Computed values

amorphous indium gallium zinc oxide with an atomic ratio of In:Ga:Zn = 2:3:1, O atom (bonded to 2 In and 1 Ga; 2.94 Å from the defect) at an O vacancy holding one H (charge -1; as H on metal; the missing O was bonded to 1 In and 2 Ga; nearest metals Ga at 1.7 Å, In at 1.8 Å, Ga at 2.1 Å, Ga at 3.0 Å and Ga at 3.5 Å) by LAK on r²SCAN geometries (remark: such values missed their lab check; a learned potential made the glass; the structure isn't a minimum in HSE06; metals trap two of the electrons, and in HSE06 such forms are almost never as stable as charge +1; includes a lasting rearrangement of the glass) -> nuclear quadrupole coupling constant C_Q of ¹⁷O 5.19 MHz